detailed balance with unit sticking on optB88-vdW//rev-vdW-DF2 run on AlCl3/Mo(321) (remark: the same calculation in rev-vdW-DF2 missed its lab check on binding energies; some starts fell apart, so it may be short-lived) finished: log₁₀ of the desorption rate coefficient in s⁻¹ at 200 °C = -19.1, log₁₀ of the desorption rate coefficient in s⁻¹ at 300 °C = -12.9, log₁₀ of the desorption rate coefficient in s⁻¹ at 400 °C = -8.6